Relaxed structures from a DFT study of Ta on Ge's site in Ge4Se3S (P-1)

They can include metastable forms and reference structures, such as a clean host or a free molecule. Learned potentials proposed many of the starting structures, and made any amorphous part.

A periodic cell (Ge31S8Se24Ta, charge -1, atomic moments summing to 1.2 μB), relaxed in r2SCAN+rVV10 with forces of up to 0.21 eV/Å left:
64
Lattice="-11.7588 0.0165 -0.0215 3.5389 -2.9523 -10.8487 -3.7098 -11.5476 0.0072" pbc="T T T"
Ge -6.981 -7.696 -9.587
Ge -5.813 -13.481 -9.53
Ge -4.471 -4.847 -9.468
Ge -11.771 -13.23 -9.4
Ge -1.013 -7.707 -9.445
Ge 1.424 -4.766 -9.391
Se -8.329 -13.849 -9.311
Se -5.925 -10.951 -9.252
Ge -9.49 -10.574 -9.306
Ge -3.382 -10.615 -9.345
Se -6.993 -5.165 -9.261
Se -3.53 -8.069 -9.232
Se -9.475 -8.035 -9.166
Se -1.096 -5.155 -9.203
Se -2.476 -13.778 -9.119
Se -0.17 -10.832 -8.534
S -8.778 -10.997 -7.05
Se -6.506 -8.03 -7.088
S -4.058 -5.167 -7.095
S -9.882 -5.111 -7.05
Se -7.515 -2.293 -7.022
Se -1.76 -2.233 -7.031
S -3.177 -10.913 -6.889
Se -0.653 -7.812 -6.882
Ge -4.005 -7.584 -6.754
Ge -4.989 -1.873 -6.804
Ge -6.418 -10.573 -6.749
Ge -7.485 -4.799 -6.727
Ge -1.683 -4.757 -6.699
Ge -2.968 -13.329 -6.593
Ge -9.867 -7.514 -6.624
Ta -0.979 -10.227 -6.017
Ge -12.489 -12.299 -4.382
Ge -10.617 -10.044 -4.427
Ge -7.888 -7.06 -4.175
Ge -2.085 -6.767 -4.171
Ge -11.207 -3.944 -4.219
Ge -4.658 -9.669 -4.122
Ge -5.444 -3.967 -4.145
Ge -3.151 -1.122 -4.128
S -2.149 -9.223 -3.983
Se -10.065 -12.402 -3.881
Se -4.366 -12.225 -3.861
S -7.672 -9.401 -3.857
Se -11.293 -6.482 -3.888
Se -5.376 -6.514 -3.857
S -8.887 -3.66 -3.894
S -3.054 -3.55 -3.817
Se -10.837 -9.432 -1.953
Se -9.419 -0.583 -1.908
Se -8.345 -6.534 -1.68
Se -5.966 -3.626 -1.658
Se -11.827 -3.536 -1.719
Ge -13.33 -9.641 -1.579
Se -4.864 -9.337 -1.594
Se -2.47 -6.436 -1.641
Ge -8.532 -3.957 -1.582
Se -3.529 -0.686 -1.624
Ge -7.434 -9.651 -1.523
Ge -2.588 -3.884 -1.461
Ge -10.838 -6.93 -1.431
Ge -4.983 -6.798 -1.362
Ge -0.134 -1.023 -1.408
Ge -6.026 -1.09 -1.335

A periodic cell (Ge31S8Se24Ta, charge -3), relaxed in r2SCAN+rVV10:
64
Lattice="-11.7588 0.0165 -0.0215 3.5389 -2.9523 -10.8487 -3.7098 -11.5476 0.0072" pbc="T T T"
Ge -6.946 -7.758 -9.579
Ge -5.782 -13.511 -9.505
Ge -4.429 -4.878 -9.467
Ge -11.755 -13.222 -9.371
Ge -3.354 -10.644 -9.368
Ge -0.969 -7.676 -9.421
Ge 1.425 -4.759 -9.379
Se -8.299 -13.886 -9.301
Se -5.896 -10.972 -9.253
Ge -9.499 -10.607 -9.292
Se -6.961 -5.214 -9.302
Se -3.491 -8.086 -9.219
Se -1.08 -5.145 -9.162
Se -2.456 -13.778 -9.067
Se -9.445 -8.064 -9.139
Se -0.181 -10.823 -8.51
S -8.727 -11.036 -7.056
Se -6.491 -8.073 -7.076
S -4.033 -5.185 -7.081
S -9.82 -5.133 -7.049
Se -7.475 -2.35 -7.019
Se -1.752 -2.252 -7
S -3.212 -10.902 -6.888
Se -0.635 -7.756 -6.852
Ge -3.98 -7.609 -6.753
Ge -7.423 -4.85 -6.785
Ge -4.951 -1.901 -6.799
Ge -6.361 -10.622 -6.732
Ge -9.855 -7.537 -6.601
Ge -1.676 -4.78 -6.582
Ge -2.934 -13.284 -6.514
Ta -1.025 -10.168 -6.028
Ge -12.536 -12.125 -4.489
Ge -10.719 -10.102 -4.523
Ge -11.195 -3.953 -4.152
Ge -6.919 -12.6 -4.082
Ge -4.631 -9.627 -4.101
S -2.154 -9.208 -4.052
Ge -7.936 -7.049 -4.117
Ge -2.108 -6.753 -4.135
Ge -5.496 -3.928 -4.12
Se -10.078 -12.433 -3.87
Se -4.392 -12.189 -3.83
S -7.702 -9.368 -3.81
Se -11.318 -6.489 -3.823
Se -5.399 -6.476 -3.823
S -8.891 -3.719 -3.849
S -3.112 -3.485 -3.79
Se -10.857 -9.444 -1.961
Se -9.45 -0.548 -1.932
Se -11.859 -3.523 -1.678
Ge -13.341 -9.621 -1.614
Se -4.866 -9.316 -1.563
Se -8.36 -6.555 -1.603
Se -2.508 -6.369 -1.628
Ge -8.55 -3.98 -1.562
Se -5.984 -3.613 -1.629
Se -3.563 -0.648 -1.588
Ge -7.455 -9.607 -1.486
Ge -10.858 -6.978 -1.37
Ge -2.638 -3.811 -1.435
Ge -6.089 -1.043 -1.356
Ge -0.138 -0.995 -1.39
Ge -5.019 -6.776 -1.328

A periodic cell (Ge31S8Se24Ta, charge -3, atomic moments summing to 1.2 μB), relaxed in r2SCAN+rVV10 with forces of up to 0.17 eV/Å left:
64
Lattice="-11.7588 0.0165 -0.0215 3.5389 -2.9523 -10.8487 -3.7098 -11.5476 0.0072" pbc="T T T"
Ge -5.846 -13.478 -9.581
Ge -6.951 -7.739 -9.604
Ge -1.008 -7.7 -9.453
Ge -4.471 -4.85 -9.493
Ge -11.765 -13.219 -9.396
Ge -3.388 -10.615 -9.42
Ge 1.418 -4.758 -9.394
Se -8.346 -13.864 -9.295
Se -5.947 -10.947 -9.306
Ge -9.505 -10.612 -9.312
Se -6.994 -5.196 -9.306
Se -9.445 -8.061 -9.176
Se -3.514 -8.076 -9.212
Se -1.1 -5.141 -9.204
Se -2.467 -13.78 -9.106
Se -0.193 -10.827 -8.54
S -8.747 -11.023 -7.064
Se -6.494 -8.065 -7.087
S -4.041 -5.176 -7.11
S -9.844 -5.122 -7.063
Se -1.771 -2.238 -7.062
S -3.236 -10.893 -6.97
Se -7.517 -2.34 -7.016
Se -0.626 -7.802 -6.89
Ge -6.376 -10.618 -6.787
Ge -7.449 -4.844 -6.78
Ge -4.993 -1.886 -6.782
Ge -3.989 -7.606 -6.728
Ge -1.679 -4.763 -6.689
Ge -2.971 -13.274 -6.574
Ge -9.869 -7.535 -6.647
Ta -1.061 -10.188 -5.99
Ge -10.676 -10.051 -4.566
Ge -12.406 -12.172 -4.49
Ge -2.077 -6.774 -4.157
Ge -11.172 -3.96 -4.175
Ge -6.865 -12.656 -4.112
Ge -4.672 -9.615 -4.118
Ge -7.896 -7.078 -4.139
Ge -5.483 -3.934 -4.131
S -2.173 -9.204 -3.996
Se -10.029 -12.413 -3.893
Se -4.373 -12.184 -3.853
S -8.866 -3.713 -3.86
S -7.609 -9.398 -3.841
Se -11.306 -6.495 -3.845
Se -5.373 -6.482 -3.834
S -3.082 -3.542 -3.813
Se -10.852 -9.416 -1.906
Se -9.43 -0.564 -1.895
Se -11.836 -3.526 -1.695
Se -4.849 -9.332 -1.557
Se -8.348 -6.577 -1.622
Se -2.471 -6.402 -1.617
Ge -8.535 -3.999 -1.564
Se -5.977 -3.629 -1.632
Se -3.558 -0.671 -1.617
Ge -13.308 -9.646 -1.529
Ge -7.427 -9.632 -1.511
Ge -2.603 -3.856 -1.45
Ge -10.853 -6.955 -1.354
Ge -6.072 -1.077 -1.352
Ge -0.111 -0.998 -1.398
Ge -4.973 -6.798 -1.325

A periodic cell (Ge31S8Se24Ta, charge -2, atomic moments summing to 0.6 μB), relaxed in r2SCAN+rVV10:
64
Lattice="-11.7588 0.0165 -0.0215 3.5389 -2.9523 -10.8487 -3.7098 -11.5476 0.0072" pbc="T T T"
Ge -6.959 -7.722 -9.595
Ge -5.826 -13.476 -9.543
Ge -4.469 -4.836 -9.484
Ge -11.766 -13.215 -9.4
Ge -3.368 -10.631 -9.376
Ge -0.988 -7.704 -9.408
Ge 1.426 -4.769 -9.392
Se -8.335 -13.849 -9.287
Se -5.916 -10.942 -9.267
Ge -9.491 -10.587 -9.31
Se -6.989 -5.181 -9.289
Se -3.506 -8.083 -9.218
Se -9.452 -8.042 -9.162
Se -1.091 -5.148 -9.19
Se -2.473 -13.784 -9.123
Se -0.179 -10.812 -8.545
S -8.758 -10.999 -7.059
Se -6.497 -8.047 -7.088
S -4.047 -5.165 -7.104
S -9.848 -5.114 -7.057
Se -7.52 -2.313 -7.025
Se -1.762 -2.241 -7.041
S -3.197 -10.928 -6.914
Se -0.621 -7.785 -6.854
Ge -6.395 -10.593 -6.759
Ge -3.99 -7.586 -6.757
Ge -7.453 -4.816 -6.767
Ge -4.997 -1.86 -6.782
Ge -1.68 -4.758 -6.682
Ge -2.96 -13.33 -6.603
Ge -9.839 -7.514 -6.627
Ta -1.023 -10.185 -6.012
Ge -12.452 -12.208 -4.47
Ge -10.731 -10.106 -4.494
Ge -2.085 -6.779 -4.167
Ge -11.194 -3.947 -4.178
Ge -4.639 -9.642 -4.126
Ge -7.922 -7.051 -4.138
Ge -5.467 -3.959 -4.125
Ge -3.147 -1.111 -4.114
S -2.172 -9.218 -4.014
Se -10.061 -12.402 -3.868
S -7.715 -9.378 -3.85
S -8.886 -3.686 -3.871
Se -4.367 -12.201 -3.839
Se -11.299 -6.484 -3.842
Se -5.382 -6.494 -3.84
S -3.074 -3.543 -3.808
Se -10.86 -9.433 -1.936
Se -9.437 -0.564 -1.904
Se -11.839 -3.534 -1.689
Ge -13.329 -9.644 -1.562
Se -4.875 -9.33 -1.589
Se -8.354 -6.549 -1.624
Se -2.483 -6.413 -1.644
Ge -8.539 -3.973 -1.575
Se -5.974 -3.619 -1.636
Se -3.558 -0.666 -1.619
Ge -7.456 -9.626 -1.529
Ge -10.851 -6.956 -1.379
Ge -2.601 -3.862 -1.45
Ge -0.124 -1.012 -1.384
Ge -4.991 -6.798 -1.344
Ge -6.063 -1.071 -1.326

A periodic cell (Ge31S8Se24Ta, charge -2, atomic moments summing to 1.8 μB), relaxed in r2SCAN+rVV10:
64
Lattice="-11.7588 0.0165 -0.0215 3.5389 -2.9523 -10.8487 -3.7098 -11.5476 0.0072" pbc="T T T"
Ge -5.838 -13.47 -9.573
Ge -6.971 -7.712 -9.593
Ge -1.032 -7.701 -9.466
Ge -4.479 -4.852 -9.486
Ge -11.772 -13.226 -9.398
Ge -3.404 -10.602 -9.398
Ge 1.41 -4.749 -9.396
Se -8.342 -13.86 -9.313
Se -5.959 -10.944 -9.297
Ge -9.506 -10.598 -9.312
Se -7.002 -5.174 -9.291
Se -9.464 -8.052 -9.178
Se -3.536 -8.061 -9.214
Se -1.111 -5.141 -9.214
Se -2.472 -13.77 -9.113
Se -0.176 -10.846 -8.538
S -8.768 -11 -7.054
Se -6.511 -8.048 -7.083
S -4.055 -5.168 -7.106
S -9.868 -5.116 -7.064
Se -1.782 -2.235 -7.059
S -3.221 -10.875 -6.969
Se -7.526 -2.313 -7.007
Se -0.653 -7.838 -6.91
Ge -6.395 -10.601 -6.784
Ge -7.473 -4.822 -6.761
Ge -5.001 -1.874 -6.801
Ge -4.009 -7.589 -6.729
Ge -9.903 -7.529 -6.651
Ge -1.683 -4.764 -6.707
Ge -2.991 -13.257 -6.581
Ta -1.023 -10.234 -5.978
Ge -10.584 -9.982 -4.48
Ge -12.442 -12.243 -4.364
Ge -7.858 -7.083 -4.152
Ge -2.07 -6.78 -4.166
Ge -11.186 -3.953 -4.195
Ge -4.692 -9.633 -4.111
Ge -5.468 -3.949 -4.144
Ge -3.15 -1.136 -4.13
S -2.152 -9.22 -3.962
Se -10.031 -12.406 -3.892
Se -4.367 -12.195 -3.869
Se -11.298 -6.492 -3.874
S -8.877 -3.675 -3.874
S -7.571 -9.413 -3.838
Se -5.355 -6.49 -3.835
S -3.073 -3.562 -3.813
Se -10.832 -9.416 -1.906
Se -9.421 -0.579 -1.895
Se -11.835 -3.536 -1.707
Se -4.831 -9.35 -1.552
Se -8.343 -6.569 -1.649
Se -2.464 -6.415 -1.624
Ge -8.529 -3.995 -1.572
Se -5.969 -3.642 -1.648
Se -3.537 -0.685 -1.628
Ge -13.31 -9.629 -1.548
Ge -7.404 -9.649 -1.499
Ge -10.842 -6.933 -1.393
Ge -2.602 -3.87 -1.448
Ge -6.035 -1.104 -1.351
Ge -0.133 -1.017 -1.422
Ge -4.963 -6.81 -1.327

A periodic cell (Ge31S8Se24Ta, atomic moments summing to 1.8 μB), relaxed in r2SCAN+rVV10 with forces of up to 0.18 eV/Å left:
64
Lattice="-11.7588 0.0165 -0.0215 3.5389 -2.9523 -10.8487 -3.7098 -11.5476 0.0072" pbc="T T T"
Ge -6.961 -7.704 -9.57
Ge -5.805 -13.469 -9.528
Ge -4.462 -4.834 -9.468
Ge -11.754 -13.233 -9.417
Ge -1.009 -7.735 -9.425
Ge 1.41 -4.766 -9.409
Se -8.32 -13.838 -9.3
Ge -9.467 -10.59 -9.328
Ge -3.344 -10.609 -9.32
Se -6.989 -5.162 -9.284
Se -2.475 -13.767 -9.16
Se -5.888 -10.943 -9.245
Se -3.526 -8.069 -9.225
Se -9.47 -8.039 -9.215
Se -1.099 -5.182 -9.185
Se -0.124 -10.857 -8.534
S -8.762 -10.986 -7.054
Se -6.513 -8.029 -7.073
S -4.072 -5.157 -7.09
S -9.884 -5.115 -7.079
Se -7.513 -2.306 -7.034
Se -1.744 -2.232 -7.027
S -3.088 -10.912 -6.869
Se -0.631 -7.877 -6.875
Ge -6.406 -10.572 -6.755
Ge -4.01 -7.579 -6.754
Ge -7.475 -4.817 -6.789
Ge -4.992 -1.863 -6.807
Ge -2.943 -13.339 -6.662
Ge -9.855 -7.509 -6.72
Ge -1.697 -4.758 -6.704
Ta -0.857 -10.316 -5.953
Ge -4.482 -9.784 -4.258
Ge -12.548 -12.534 -4.24
Ge -10.357 -9.912 -4.248
Ge -7.998 -6.916 -4.234
Ge -2.048 -6.818 -4.243
Ge -5.456 -3.975 -4.165
Ge 0.428 -3.879 -4.177
Ge -3.116 -1.185 -4.179
S -2.045 -9.315 -3.968
Se -4.311 -12.306 -3.851
S -7.99 -9.343 -3.914
Se -5.453 -6.525 -3.895
Se -11.292 -6.425 -3.885
S -8.942 -3.421 -3.913
Se -10.089 -12.355 -3.772
S -3.062 -3.594 -3.818
Se -10.85 -9.336 -1.823
Se -9.427 -0.6 -1.806
Se -4.947 -9.371 -1.746
Se -2.517 -6.492 -1.694
Se -8.407 -6.397 -1.724
Se -5.96 -3.636 -1.659
Se -11.849 -3.55 -1.688
Se -3.514 -0.684 -1.658
Ge -7.474 -9.694 -1.523
Ge -13.338 -9.643 -1.536
Ge -8.51 -3.852 -1.523
Ge -10.897 -6.797 -1.403
Ge -5.033 -6.848 -1.413
Ge -2.616 -3.951 -1.446
Ge -0.17 -1.028 -1.357
Ge -5.984 -1.12 -1.254

A periodic cell (Ge31S8Se24Ta, charge +2, atomic moments summing to 0.7 μB), relaxed in r2SCAN+rVV10:
64
Lattice="-11.7588 0.0165 -0.0215 3.5389 -2.9523 -10.8487 -3.7098 -11.5476 0.0072" pbc="T T T"
Ge -11.86 -13.277 -9.634
Ge -6.953 -7.508 -9.567
Ge -5.94 -13.416 -9.476
Ge -9.376 -10.499 -9.469
Ge -0.965 -7.96 -9.415
Ge 1.42 -4.822 -9.442
Ge -4.594 -4.719 -9.38
Ge -3.342 -10.689 -9.287
Se -9.438 -7.959 -9.264
Se -2.567 -13.828 -9.246
Se -8.436 -13.75 -9.199
Se -5.895 -10.907 -9.172
Se -3.463 -8.17 -9.167
Se -1.102 -5.311 -9.219
Se -7.085 -4.983 -9.109
Se -0.119 -10.841 -8.829
S -8.856 -10.775 -7.11
Se -6.496 -7.942 -7.053
S -10.023 -5.137 -7.069
Se -7.756 -1.944 -7.102
S -4.095 -5.156 -7.048
Se -1.822 -2.286 -7.006
S -2.907 -11.104 -6.827
Se -0.504 -8.257 -6.833
Ge -8.912 -13.168 -6.689
Ge -6.467 -10.457 -6.701
Ge -9.758 -7.569 -6.728
Ge -3.997 -7.571 -6.713
Ge -1.753 -4.787 -6.719
Ge 0.709 -1.982 -6.732
Ge -7.733 -4.569 -6.574
Ta -12.313 -10.826 -6.175
Ge -1.826 -7.024 -4.408
Se -10.576 -11.906 -4.339
Ge -4.294 -9.885 -4.346
Ge -7.835 -6.877 -4.156
Ge -3.166 -1.228 -4.158
S -1.775 -9.554 -4.099
Ge -10.185 -9.414 -4.124
Ge 0.351 -3.962 -4.132
Ge -5.441 -3.925 -4.148
Ge -9.276 -1.135 -4.097
Se -5.346 -6.462 -3.862
S -9.009 -3.468 -3.904
Se -4.329 -12.365 -3.824
S -7.776 -9.292 -3.829
Se -11.168 -6.459 -3.833
S -3.056 -3.616 -3.838
Se -4.774 -9.394 -1.79
Se -2.398 -6.573 -1.804
Se -10.699 -9.351 -1.658
Se -8.316 -6.384 -1.666
Se -9.455 -0.663 -1.688
Ge -13.234 -9.658 -1.645
Se -11.856 -3.584 -1.645
Se -5.972 -3.575 -1.647
Se -3.541 -0.696 -1.645
Ge -7.306 -9.69 -1.465
Ge -2.599 -4.052 -1.466
Ge -8.481 -3.854 -1.468
Ge -4.864 -6.889 -1.391
Ge -10.8 -6.814 -1.298
Ge -0.242 -1.068 -1.29
Ge -5.792 -1.269 -0.589

A periodic cell (Ge31S8Se24Ta, charge +3), relaxed in r2SCAN+rVV10 with forces of up to 0.23 eV/Å left:
64
Lattice="-11.7588 0.0165 -0.0215 3.5389 -2.9523 -10.8487 -3.7098 -11.5476 0.0072" pbc="T T T"
Ge -3.585 -10.488 -9.616
Ge -5.951 -13.376 -9.462
Ge -1.092 -7.722 -9.49
Ge -6.982 -7.589 -9.511
Ge -11.713 -13.411 -9.398
Ge -9.345 -10.569 -9.385
Ge 1.392 -4.872 -9.381
Se -3.624 -7.971 -9.265
Ge -4.483 -4.709 -9.321
Se -6.071 -10.861 -9.192
Se -9.482 -8.017 -9.213
Se -1.128 -5.187 -9.207
Se -7.022 -5.037 -9.176
Se -2.432 -13.841 -9.137
Se -0.123 -10.933 -9.068
Se -8.379 -13.761 -8.893
S -3.156 -10.855 -7.192
S -8.94 -10.781 -6.989
Se -6.557 -7.915 -7.006
S -9.967 -5.176 -7.043
S -4.001 -5.156 -6.986
Se -0.692 -8.064 -6.942
Se -1.582 -2.232 -6.94
Ge -2.892 -13.162 -6.804
Se -7.686 -2.188 -6.796
Ge -0.848 -10.555 -6.696
Ge -6.537 -10.441 -6.676
Ge -9.896 -7.61 -6.708
Ge -4.011 -7.584 -6.728
Ge -7.606 -4.816 -6.685
Ge -1.584 -4.834 -6.716
Ge -8.897 -13.105 -6.374
Ta -9.159 -1.283 -4.542
Ge -2.915 -1.348 -4.447
Ge -5.332 -4.097 -4.324
Ge -7.907 -6.922 -4.191
Ge -4.266 -9.737 -4.103
Ge -10.285 -9.532 -4.111
Ge -2.074 -6.905 -4.084
Ge 0.118 -4.021 -4.081
Se -10.403 -12.161 -4.014
Se -3.811 -12.319 -3.925
Se -5.383 -6.599 -3.873
S -9.116 -3.492 -3.93
S -7.892 -9.315 -3.843
S -1.933 -9.301 -3.754
Se -11.33 -6.482 -3.802
S -2.962 -3.687 -3.839
Se -9.253 -0.732 -1.937
Se -3.498 -0.735 -1.927
Se -5.97 -3.578 -1.825
Se -8.362 -6.417 -1.67
Se -4.875 -9.425 -1.636
Se -10.747 -9.325 -1.602
Se -2.493 -6.485 -1.573
Se -11.839 -3.591 -1.597
Ge -7.394 -9.786 -1.497
Ge -5.996 -1.079 -1.494
Ge -13.228 -9.745 -1.433
Ge -4.997 -6.872 -1.356
Ge -8.422 -3.92 -1.435
Ge -2.627 -3.926 -1.385
Ge 0.018 -1.084 -1.354
Ge -10.862 -6.78 -1.289

A periodic cell (Ge31S8Se24Ta, charge +1), relaxed in r2SCAN+rVV10 with forces of up to 0.23 eV/Å left:
64
Lattice="-11.7588 0.0165 -0.0215 3.5389 -2.9523 -10.8487 -3.7098 -11.5476 0.0072" pbc="T T T"
Ge -3.565 -10.482 -9.566
Ge -5.917 -13.396 -9.456
Ge -1.099 -7.699 -9.485
Ge -6.987 -7.609 -9.513
Ge -11.755 -13.401 -9.399
Ge -9.37 -10.577 -9.371
Ge 1.371 -4.814 -9.375
Ge -4.496 -4.739 -9.365
Se -3.633 -7.958 -9.268
Se -6.064 -10.876 -9.212
Se -9.495 -8.023 -9.218
Se -1.141 -5.159 -9.199
Se -7.032 -5.066 -9.174
Se -2.456 -13.799 -9.061
Se -8.382 -13.765 -9.034
Se -0.139 -10.938 -9.023
S -3.175 -10.815 -7.159
S -8.904 -10.827 -6.994
Se -0.713 -8.045 -6.953
Se -6.55 -7.936 -7.006
S -9.978 -5.18 -7.039
S -4.028 -5.132 -7.02
Se -1.615 -2.209 -6.92
Se -7.656 -2.213 -6.809
Ge -2.85 -13.14 -6.658
Ge -6.504 -10.469 -6.693
Ge -9.933 -7.62 -6.706
Ge -4.01 -7.557 -6.734
Ge -7.618 -4.816 -6.664
Ge -1.616 -4.796 -6.693
Ge -0.875 -10.599 -6.595
Ge -8.813 -13.191 -6.474
Ta -9.095 -1.277 -4.636
Ge -2.91 -1.322 -4.348
Ge -10.24 -9.712 -4.174
Ge -7.919 -6.946 -4.176
Ge 0.324 -4.067 -4.157
Ge -5.383 -4.036 -4.202
Ge -4.306 -9.782 -4.119
Ge -2.07 -6.931 -4.113
Se -10.26 -12.269 -3.998
Se -3.909 -12.333 -3.916
S -9.11 -3.529 -3.911
S -7.855 -9.338 -3.835
S -1.969 -9.332 -3.781
Se -11.328 -6.567 -3.835
Se -5.398 -6.567 -3.849
S -2.996 -3.674 -3.814
Se -9.247 -0.708 -2.006
Se -3.483 -0.729 -1.813
Se -10.75 -9.367 -1.656
Se -8.381 -6.432 -1.675
Se -11.825 -3.617 -1.651
Se -5.964 -3.604 -1.735
Se -4.892 -9.432 -1.634
Se -2.492 -6.505 -1.594
Ge -13.231 -9.769 -1.454
Ge -7.413 -9.775 -1.479
Ge -8.478 -3.903 -1.494
Ge -5.995 -1.086 -1.477
Ge -2.593 -3.942 -1.396
Ge 0.04 -1.119 -1.368
Ge -4.993 -6.888 -1.344
Ge -10.877 -6.834 -1.342

A periodic cell (Ge31S8Se24Ta, charge +1, atomic moments summing to 1.3 μB), relaxed in r2SCAN+rVV10 with forces of up to 0.12 eV/Å left:
64
Lattice="-11.7588 0.0165 -0.0215 3.5389 -2.9523 -10.8487 -3.7098 -11.5476 0.0072" pbc="T T T"
Ge -3.565 -10.496 -9.593
Ge -5.925 -13.4 -9.484
Ge -1.091 -7.714 -9.487
Ge -6.973 -7.6 -9.52
Ge -11.73 -13.404 -9.368
Ge -9.362 -10.566 -9.374
Ge 1.397 -4.854 -9.384
Ge -4.501 -4.743 -9.369
Se -3.618 -7.981 -9.252
Se -6.061 -10.884 -9.225
Se -9.48 -8.016 -9.201
Se -1.119 -5.175 -9.21
Se -7.026 -5.067 -9.152
Se -2.446 -13.831 -9.12
Se -8.38 -13.775 -9.028
Se -0.128 -10.929 -8.999
S -3.172 -10.829 -7.184
S -8.896 -10.824 -7.003
Se -6.543 -7.958 -7.015
S -9.979 -5.178 -7.038
S -4.011 -5.145 -7.024
Se -0.711 -8.069 -6.939
Se -1.604 -2.24 -6.944
Ge -2.901 -13.157 -6.767
Se -7.664 -2.231 -6.802
Ge -6.494 -10.48 -6.7
Ge -9.922 -7.609 -6.693
Ge -4.01 -7.563 -6.722
Ge -1.603 -4.832 -6.701
Ge -0.87 -10.578 -6.589
Ge -7.615 -4.832 -6.615
Ge -8.833 -13.183 -6.46
Ta -12.803 -12.781 -4.679
Ge -2.899 -1.289 -4.348
Ge -10.266 -9.663 -4.151
Ge -7.917 -6.917 -4.168
Ge -5.405 -3.995 -4.186
Ge -4.318 -9.722 -4.096
Ge -2.073 -6.878 -4.072
Ge 0.355 -4.018 -4.116
Se -10.267 -12.222 -4.035
Se -3.939 -12.288 -3.91
S -9.048 -3.583 -3.935
S -7.878 -9.315 -3.837
Se -11.319 -6.515 -3.823
Se -5.395 -6.525 -3.849
S -3.009 -3.645 -3.813
S -1.99 -9.27 -3.749
Se -9.28 -0.697 -2.031
Se -3.477 -0.711 -1.829
Se -8.395 -6.406 -1.675
Se -5.988 -3.573 -1.724
Se -10.748 -9.358 -1.638
Se -4.884 -9.394 -1.613
Se -2.512 -6.449 -1.574
Se -11.835 -3.591 -1.632
Ge -7.401 -9.756 -1.491
Ge -8.532 -3.857 -1.529
Ge -6.01 -1.059 -1.521
Ge -13.236 -9.769 -1.442
Ge -2.616 -3.892 -1.4
Ge 0.036 -1.087 -1.367
Ge -5.011 -6.852 -1.341
Ge -10.88 -6.823 -1.328

A periodic cell (Ge31S8Se24Ta, charge -1, atomic moments summing to 1.2 μB), relaxed in r2SCAN+rVV10 with forces of up to 0.10 eV/Å left:
64
Lattice="-11.7588 0.0165 -0.0215 3.5389 -2.9523 -10.8487 -3.7098 -11.5476 0.0072" pbc="T T T"
Ge -5.829 -13.469 -9.46
Ge -6.963 -7.692 -9.522
Ge -11.74 -13.427 -9.429
Ge -9.367 -10.608 -9.367
Ge -3.464 -10.531 -9.43
Ge -1.043 -7.653 -9.404
Ge -4.507 -4.822 -9.428
Ge 1.353 -4.723 -9.352
Se -8.376 -13.824 -9.269
Se -5.981 -10.911 -9.248
Se -9.463 -8.062 -9.2
Se -3.579 -7.99 -9.224
Se -7.037 -5.156 -9.232
Se -1.16 -5.095 -9.185
Se -2.441 -13.745 -8.954
Se -0.11 -10.978 -8.924
S -4.093 -5.133 -7.059
S -8.807 -10.971 -7.043
S -3.172 -10.786 -7.015
Se -6.524 -8.017 -7.026
S -9.942 -5.167 -7.043
Se -1.797 -2.183 -6.972
Se -0.679 -8.012 -6.935
Se -7.454 -2.357 -6.926
Ge -6.434 -10.562 -6.747
Ge -9.967 -7.586 -6.699
Ge -4.007 -7.55 -6.729
Ge -7.536 -4.904 -6.712
Ge -1.7 -4.696 -6.692
Ge -4.849 -1.851 -6.747
Ge -2.701 -13.077 -6.49
Ge -0.861 -10.836 -6.46
Ta -8.703 -1.361 -4.832
Ge 0.445 -3.991 -4.258
Ge -10.207 -9.722 -4.215
Ge -7.918 -6.908 -4.161
Ge -6.886 -12.653 -4.102
Ge -4.48 -9.65 -4.061
Ge -2.096 -6.873 -4.131
Ge -5.46 -3.915 -4.114
Se -10.058 -12.235 -3.957
S -8.93 -3.687 -3.993
Se -11.329 -6.518 -3.862
Se -4.4 -12.194 -3.837
S -7.827 -9.305 -3.791
S -2.086 -9.258 -3.808
Se -5.408 -6.46 -3.811
S -3.087 -3.531 -3.753
Se -9.386 -0.718 -2.272
Se -10.781 -9.373 -1.717
Se -8.41 -6.416 -1.662
Se -11.823 -3.566 -1.743
Ge -13.281 -9.825 -1.559
Se -2.512 -6.416 -1.603
Ge -8.553 -3.861 -1.561
Se -6.016 -3.536 -1.649
Se -3.606 -0.638 -1.612
Se -4.922 -9.314 -1.55
Ge -7.454 -9.648 -1.415
Ge -10.904 -6.845 -1.372
Ge -2.582 -3.874 -1.391
Ge -0.024 -1.058 -1.443
Ge -6.142 -1 -1.409
Ge -5.013 -6.776 -1.304
